Simulation summary

## clean TiN (100) facet, reaction Hf(NMe2)4 → C8H23HfN4* + H* (by C-H scission, on the surface's metal atoms; Hf(NMe2)4 = tetrakis(dimethylamido)hafnium) at a full inhibitor layer of butanethiol (bound by BuSH → C4H9S* + ½ H2; 5.6 per nm²), 1.78 nm² supercell, gas pressure 10 Pa
transition-state theory on optB88-vdW//r²SCAN+rVV10 results
remark: not checked against measurements; from a constrained structure, not a true saddle; its electronic state is in doubt; the inhibitors move aside, over an unknown barrier; the reference layer relaxed to a lower form; with estimated vibrations
Arrhenius activation energy of the reaction from the adsorbed state (250 °C): 5.48 eV
log10 of the rate constant of the reaction from the adsorbed state in s⁻¹ (250 °C): -45.0